Calculated properties

Boltzmann equation in PET-MAD (on a structure that the potential relaxed and DFT didn't) gives alpha-disodium disulfide (temperature: 300) a phonon MFP at 50% of cumulative κ$_{L}$ at 300 K from the Boltzmann transport equation with an MLIP of 9.5 nm.